| crystal | case | functional | remark | result |
|---|---|---|---|---|
| bare (010) surface of NiSi (space group Pnma, b < a and b < c) | Si atom (in SiH2; bonded to 2 H, and to 2 Si of the surface) of reacted SiH2I2 (split into SiH2 (on Ni and Si), I (on Ni) and I (on Si)), surface coverage 0.89 nm⁻² | PBEsol ΔSCF on r2SCAN+rVV10 geometries | its lab check passed, but had no case like this; the thin slab distorts; the surface is metastable, as it has a lower form; other products may be lower | binding energy Eb of the silicon 2p3/2 level with respect to the Fermi energy after calibration to one experimental line 99.69 eV; Si 2p3/2 binding energy shift relative to the substrate peak -0.08 eV |
| bare Si(100), with buckled dimers (p(2×2)) | Si atom (in Cl3Si; bonded to 3 Cl, and to Si of the surface) of reacted SiCl4 (split into Cl3Si (on Si) and Cl (on Si)), coverage 0.85 per nm² | r2SCAN ΔSCF on r2SCAN+rVV10 geometries | its lab check passed, but had no case like this; other products may be lower | Si 2p3/2 XPS peak position on a binding-energy scale zeroed at the adsorbate-free surface's vacuum level and calibrated with one measured line 107.37 eV; Si 2p3/2 binding energy shift relative to the substrate peak 3.13 eV; Si 2p3/2 CLS in the initial-state approximation, relative to the substrate peak 2.17 eV; final-state component of the Si 2p3/2 CLS (referenced to the substrate line) 0.96 eV |
| α-cristobalite SiO2(101) with 4.9 single silanols per nm² | Si atom (in a molecule with no bond to the surface; bonded to N and 3 C) of intact adsorbed SiMe3(NMe2), coverage 0.61 per nm² | HSE06 ΔSCF on r2SCAN+rVV10 geometries | its lab check passed, but had no case like this | Si 2p3/2 XPS peak position on a binding-energy scale zeroed at the adsorbate-free surface's vacuum level and calibrated with one measured line 106.14 eV; Si 2p3/2 binding energy shift relative to the substrate peak -2.55 eV |
| pristine CoSi₂(111) terminated by a complete Si–Co–Si triple layer | surface Si atom (bonded to 3 Co and 2 Si, and to C of the adsorbate; level with the adsorbate-free surface's top heavy atom) beside intact adsorbed W(CO)6, surface coverage 0.91 nm⁻² | RPBE ΔSCF on r2SCAN+rVV10 geometries | its lab check passed, but had no case like this; partly dissociated, with a bond stretched by over 18%; at best metastable, as a reacted form is lower | binding energy Eb of the silicon 2p3/2 level with respect to the Fermi energy after calibration to one experimental line 99.19 eV; Si 2p3/2 binding energy shift relative to the substrate peak -0.30 eV |